1. NbSb3O8 (P-1, no. 2): DFT-PBEsol bulk modulus 106 GPa
2. Pb3Ca (Pm-3m, no. 221): DFT-r2SCAN bulk modulus 42 GPa
3. Ru2USi2 (I4/mmm, no. 139): DFT-r2SCAN bulk modulus 168 GPa; vs measured: bulk modulus = 137 GPa (fct, adiabatic, approximate)
4. Ga4CuLi3S8 (P-4, no. 81): DFT-r2SCAN bulk modulus 57 GPa